Calculated properties

At the r²SCAN+D3(BJ) level, MgLiBi [F-43m] shows a lowest Γ-point phonon frequency excluding acoustic modes (imaginary reported as negative) of 129.2 cm⁻¹.